{"formula": "MgGeP2", "sg": "I-42d", "case": "at 4.5 GPa", "xc": "HSE06", "calculated direct gap Eg,dir [eV]": 1.937, "measured": "MgGeP2 (sphalerite, F-43m) at ambient pressure: band gap = 2.0 eV"}
{"formula": "LaMnO3 (lanthanum manganese oxide)", "sg": "No. 12", "xc": "HSE06", "remark": "not the ground state", "calculated direct gap Eg,dir [eV]": 2.842, "highest spin moment of any atom [Bohr magnetons]": 3.406, "measured": "LaMnO3 (Pnma): ordered moment = 3.7 μB (for Mn)"}
{"formula": "K2CeAg2S4", "sg": "C2/m", "case": "-3% uniaxial strain along [001]", "xc": "HSE06", "remark": "doubtful: the pseudopotential, basis or grid may have caused an error", "calculated direct gap Eg,dir [eV]": 1.643}
{"formula": "NaLi3Au4Br8", "sg": "No. 166", "case": "under biaxial strain of +2.4% in the (0001) plane", "xc": "GLLB-SC", "calculated direct gap Eg,dir [eV]": 4.716}
{"formula": "ScInAl2N4", "sg": "No. 65", "case": "6 GPa", "xc": "r2SCAN50", "calculated direct gap Eg,dir [eV]": 6.930}
{"formula": "Pb2HfZrF12", "sg": "No. 21", "xc": "PBE0-1/3", "calculated direct gap Eg,dir [eV]": 8.003}
{"formula": "PbZn5S5Se", "sg": "No. 156", "xc": "RS-DDH", "calculated direct gap Eg,dir [eV]": 2.190}
{"formula": "Cd5BeS3Te3", "sg": "No. 8", "xc": "TPSSh", "calculated direct gap Eg,dir [eV]": 1.549}
{"formula": "B1 lead monosulfide", "xc": "GW (G0W0 from PBE)", "calculated direct gap Eg,dir [eV]": 0.717, "measured": "smallest direct gap = 0.41 eV (rocksalt, 300 K)"}
{"formula": "Ti3PtS8", "sg": "No. 166", "case": "under biaxial strain of +4.5% in the (0001) plane", "xc": "HSE06+D3", "calculated direct gap Eg,dir [eV]": 1.161, "ΔE vs. the undeformed cell [meV atom⁻¹]": 33.54, "⟨σ∥⟩ (tension positive) [GPa]": 5.914}
{"formula": "PbCuSbTe3", "sg": "No. 11", "case": "cell parameters taken from BaCuSbTe3", "xc": "r2SCAN", "calculated direct gap Eg,dir [eV]": 0.881}
{"formula": "Cs2RbAsF6", "sg": "No. 225", "xc": "evGW@r2SCAN", "calculated direct gap Eg,dir [eV]": 7.660, "median energy of optical excitations [eV]": 16.39}
{"formula": "ZrSn2S4Se2", "sg": "No. 12", "case": "under biaxial strain of -1.5% in the (001) plane", "xc": "HSE06+D3", "calculated direct gap Eg,dir [eV]": 1.375, "ΔE vs. the undeformed cell [meV atom⁻¹]": 5.127, "⟨σ∥⟩ (tension positive) [GPa]": -2.242}
{"formula": "ScO2 (scandium dioxide)", "sg": "No. 12", "case": "under biaxial strain of +2.4% in the (001) plane", "xc": "HSE06", "calculated direct gap Eg,dir [eV]": 5.426, "⟨σ∥⟩ (tension positive) [GPa]": 6.817}
{"formula": "Cu2ZnSiS4", "sg": "Pc", "xc": "SCAN", "calculated direct gap Eg,dir [eV]": 2.061, "measured": "Cu2ZnSiS4 (wurtz-stannite, Pmn21): smallest direct gap = 3.39 eV (single crystal, E perpendicular to c, extrapolated to 0 K, piezoreflectance)"}
{"formula": "AlB2N2P", "sg": "P3m1", "xc": "M06-SX", "calculated direct gap Eg,dir [eV]": 2.429}